Simulation summary

* the reaction CHCHCHCC* → CCHCHCC* + H* on Ru(10-11): RPBE//rev-vdW-DF2 (remark: not checked against measurements) ΔE of reaction with adsorbates at infinite separation -0.36 eV
* hydroxylated α-cristobalite SiO2(101) with 4.9 single silanols per nm², reaction O-SiMe2(NMe2)* + O → O-SiMe2(NMeCH2)* + OH (hydrogen abstraction by a radical; following O-H* + SiMe2(NMe2)2 → O-SiMe2(NMe2)* + HNMe2; the grafted Si is bonded to one O of the surface), slab model with a 1.63 nm² lateral cell: RPBE//r²SCAN+rVV10 (remark: not checked against measurements) E_rxn (separated products vs. separated reactants) -0.66 eV
* the reaction Mo(NH2)Cl2* → Mo(NH)Cl2* + H* on Mo/N-terminated β-Mo2N(001): rev-vdW-DF2 (remark: this method puts whole depositions too far uphill) ΔE of reaction with adsorbates at infinite separation 0.04 eV
* otherwise hydrogen-terminated Si(001) 2x1 surface with rebonded SB-type steps, reaction BH3(g) → BH2* + H* (dissociative adsorption) at two neighbouring rebonded atoms at a step's foot (bare Si and bare Si), slab model with a 4.73 nm² lateral cell: RPBE//r²SCAN+rVV10 (remark: not checked against measurements) reaction energy relative to the separated reactants -2.00 eV
* hydroxylated monoclinic-phase ZrO2 (-111), bridging OH site density 4.5 per nm², reaction O-H* + O-Hf(C5H5)(NMe2)2* → (O)2Hf(C5H5)(NMe2)* + HNMe2 (later ligand exchange; following O-H* + HfCp(NMe2)3 → O-Hf(C5H5)(NMe2)2* + HNMe2; the grafted Hf is bonded to two O of the surface), slab model with a 1.33 nm² lateral cell: ωB97M-V//r²SCAN+rVV10 (remark: not checked against measurements) ΔE to the non-interacting products (reaction energy) 0.54 eV, energy change of reaction to the separated products at the most favorable site identified 0.25 eV, reaction energy to the adsorbed products, before desorption -0.03 eV, energy required to desorb the gaseous product 0.58 eV
* CF2O* dissociation to CFO* + F* at the (111) surface of copper: rev-vdW-DF2 (remark: not checked against measurements) ΔE of reaction with adsorbates at infinite separation -0.35 eV
* step in which adsorbed IrF2 and adsorbed H react to give adsorbed IrF and adsorbed HF on Al/Ir-terminated IrAl(110): RPBE//rev-vdW-DF2 (remark: this method puts whole depositions too far uphill) ΔE of reaction with adsorbates at infinite separation 0.31 eV
* CH2NH2* → CH2NH* + H* on the Si-terminated C54-TiSi2(111) surface: rev-vdW-DF2 (remark: not checked against measurements) ΔE of reaction with adsorbates at infinite separation -0.29 eV
* 2×1-reconstructed Ge(001), otherwise H-terminated, reaction Si2H5* → SiH* + SiH4(g) (elimination from an adsorbed fragment; the group's SiH3 leaves with one of its own H atoms) at the two atoms of one dimer (Ge-Si2H5 and Ge-H), slab model with a 2.56 nm² lateral cell: RPBE//r²SCAN+rVV10 (remark: not checked against measurements) ΔE to the non-interacting products (reaction energy) 1.70 eV, reaction energy to the adsorbed products, before desorption 1.91 eV, energy required to desorb the gaseous product -0.21 eV
* hydroxylated (0001) surface of α-Al2O3 with a bridging OH density of 15.3 nm⁻², reaction O-H* + O-Hf(OH)3* → (O)2Hf(OH)2* + H2O (condensation; following O-H* + HfCl4 → O-HfCl3* + HCl and then O-HfCl3* + H2O → O-HfCl2(OH)* + HCl and then O-HfCl2(OH)* + H2O → O-HfCl(OH)2* + HCl and then O-HfCl(OH)2* + H2O → O-Hf(OH)3* + HCl; the grafted Hf is bonded to one O and two OH of the surface), slab model with a 1.37 nm² lateral cell: RPBE//r²SCAN+rVV10 (remark: not checked against measurements) ΔE to the non-interacting products (reaction energy) 1.11 eV, energy change of reaction to the separated products at the most favorable site identified 0.88 eV, reaction energy to the adsorbed products, before desorption 0.31 eV, energy required to desorb the gaseous product 0.80 eV
* elementary step CH3OH* + Br* → CH3O* + HBr* on Mo(321): RPBE//rev-vdW-DF2 (remark: not checked against measurements) ΔE of reaction with adsorbates at infinite separation 1.08 eV
* CH2C(O)O* dissociation to CHC(O)O* + H* at the (211) surface of iridium: r²SCAN+rVV10//rev-vdW-DF2 (remark: not checked against measurements) ΔE of reaction with adsorbates at infinite separation -0.29 eV
* β-Si3N4(0001) with surface group densities of 6.0 nm⁻² (OH) and 6.0 nm⁻² (NH), reaction O-H* + Ru(PhEt)(Et-chd) → O-Ru(PhEt)(Et-chd·H)* (Ru(PhEt)(Et-chd) = (1-ethyl-1,4-cyclohexadiene)(ethylbenzene)ruthenium), 1.50 nm² of surface per supercell: HSE06-D3(BJ)//r²SCAN+rVV10 (remark: not checked against measurements; the slab has a lower form) reaction energy from the separated reactants to the adsorbed products -0.31 eV
* SiI* + H* → HI* + Si* on the mixed nickel–silicon-terminated (111) surface of NiSi: RPBE//rev-vdW-DF2 (remark: not checked against measurements) ΔE of reaction with adsorbates at infinite separation 1.57 eV
* the reaction Ti(CH3)Cl3* → Ti(CH2)Cl3* + H* on N/Ti-terminated TiN(100): optB88-vdW//rev-vdW-DF2 (remark: this method puts whole depositions too far uphill) ΔE of reaction with adsorbates at infinite separation 0.95 eV
* hydroxylated monoclinic-phase HfO2 (001), bridging OH site density 7.6 per nm², reaction O-H* + (O)2Hf(NMe2)2* → (O)3Hf(NMe2)* + HNMe2 (later ligand exchange; following O-H* + Hf(NMe2)4 → O-Hf(NMe2)3* + HNMe2 and then O-H* + O-Hf(NMe2)3* → (O)2Hf(NMe2)2* + HNMe2; the grafted Hf is bonded to three O of the surface), slab model with a 1.06 nm² lateral cell: HSE06-D3(BJ)//r²SCAN+rVV10 (remark: not checked against measurements; may be largely strain) ΔE to the non-interacting products (reaction energy) 0.80 eV, reaction energy to the adsorbed products, before desorption -0.39 eV, energy required to desorb the gaseous product 1.19 eV
* SiH3Cl* dissociation to SiH3* + Cl* at the (110) surface of tungsten: optB88-vdW//rev-vdW-DF2 (remark: not checked against measurements) ΔE of reaction with adsorbates at infinite separation -0.81 eV
* the reaction MoH(Cp)* → Mo(Cp)* + H* on Si-terminated tetragonal MoSi2(112): r²SCAN+rVV10//rev-vdW-DF2 (remark: this method puts whole depositions too far uphill) ΔE of reaction with adsorbates at infinite separation -0.91 eV
* the reaction Rh(CH2CHCCH2)* → Rh* + CH2CHCCH2* on Rh(111): optB88-vdW//rev-vdW-DF2 (remark: this method puts whole depositions too far uphill) ΔE of reaction with adsorbates at infinite separation 0.22 eV